{"compound": "NiCu11", "space_group": "P-6m2, no. 187", "method": "DFT (PBE)", "mean atomic volume [Å3/atom]": 11.9}